First-principles data

crystal; space group; method; average Bader volume per Y atom [Å^3]; average Bader volume per B atom [Å^3]; average Bader volume per Te atom [Å^3]; average Bader volume per S atom [Å^3]
Y₈BTe₄S₃; R3̄m, no. 166; r2SCAN+rVV10; 16.2; 26.4; 38.6; 28.1